With r2SCAN + Kubo-Greenwood on PBEsol geometries, we obtain for randomly distributed substitutional Cu on Rh sites in cubic Rh (Fm-3m, #225) (2.9 per 100 lattice sites, atoms at rest, averaged over directions) a ρ_res of 7.4 μΩ cm and a residual resistivity per unit defect concentration of 2.6 μΩ cm per % of sites.
With a collision-limit estimate on r2SCAN-D4//PBE0-D3(BJ), we obtain for the gas-phase reaction Cr(CO)5(PF3) → Cr(CO)4(PF3) + CO (remark: not checked against measurements) a log10(k∞,max/s⁻¹) at 200 °C of -2.9, a log10(k∞,max/s⁻¹) at 300 °C of 0.8 and a log10(k∞,max/s⁻¹) at 400 °C of 3.4.
Calculations on the SiH2I2* → SiH2I* + I* step on NbSi2(10-12) with Si termination and 5.2 I per nm² preadsorbed (1.53 nm² cell) with harmonic transition-state theory on rev-vdW-DF2 (remark: this method missed its lab check on clean surfaces' barriers; a lower path, on which other bonds change too, may exist) yield a log10 of the reactive sticking coefficient at 300 °C, neglecting site blocking by the layer of -8.5.
With DFT-r2SCAN, we obtain for a Ga atom (bonded to 4 O; 3.33 Å from the defect) at interstitial H (charge -1; as a hydroxyl; nearest metals Zn at 2.3 Å, Ga at 2.6 Å, In at 2.7 Å, In at 2.7 Å and In at 2.8 Å) in In-Ga-Zn oxide (amorphous, 1:2:1 metal atomic ratio) (remark: such values missed their lab check; a learned potential made the glass; metals trap two of the electrons, and in HSE06 such forms are almost never as stable as charge +1; includes a lasting rearrangement of the glass; the sign means little, as η is near 1) a quadrupole interaction constant C_Q of the ⁷¹Ga nucleus of 16.4 MHz and an asymmetry η_Q of the quadrupole coupling tensor of 0.94.
Calculations on the aqueous conversion of [Fe(C5H8NO4)(OH)(H2O)3]⁺ (octahedral, sextet, ligand bound by 1 amine N and 1 carboxyl O, protonated at carboxyl O) to [Fe(C5H8NO4)(OH)(H2O)3]⁺ (octahedral, sextet, ligand bound by 2 carboxyl O, protonated at amine N) (ligand, in any protonation state: L-glutamate) with LC-ωPBE-D3(BJ)/SMD//B3LYP-D4 with no outer waters (remark: not checked against measurements) yield a standard Gibbs energy change (ΔG°, 25 °C) of 6.9 kJ/mol.
Calculations on the band of the O-H stretch of OH bonded to two Al (mixed with the O-H stretch of weakly hydrogen-bonded OH bonded to two Al; one mode per cell) at the reacting site before the step O-H* + (O)2MoF4* → (O)3MoF3* + HF (earlier: MoF6 binds at O-H and loses F as HF, then the grafted group loses F as HF to another O-H) on hydroxylated α-Al2O3(0001) surface with 15.3 bridging OH groups per nm² (1.4 nm² cell) with rev-vdW-DF2 (remark: such values missed their lab check in r2SCAN+rVV10) yield a harmonic frequency ω of 3661 1/cm.
With harmonic transition-state theory on rev-vdW-DF2, we obtain for the reaction MoH2(EtCp)2* → MoH(EtCp)2* + H* on Mo(110) precovered with 9.1 CO per nm² (1.75 nm² cell) (remark: this method missed its lab check on clean surfaces' barriers; an adsorbate's ring lies on the surface, and has nearly left its metal; an adsorbed state may be short-lived; may be too fast, as any rise to the separated fragments isn't counted) a log10 of the rate constant of the forward reaction in s⁻¹ at 200 °C of 9.9, a log10 of the rate constant of the forward reaction in s⁻¹ at 300 °C of 10.5 and a log10 of the rate constant of the forward reaction in s⁻¹ at 400 °C of 11.0.
With DFT-PBEsol, we obtain for a single Ge adatom on bare MgO(100) (remark: the same calculation in r2SCAN+rVV10 missed its lab check on barriers; assumes that the spin changes freely along the path) a minimum activation energy for surface diffusion by hopping of 0.578 eV.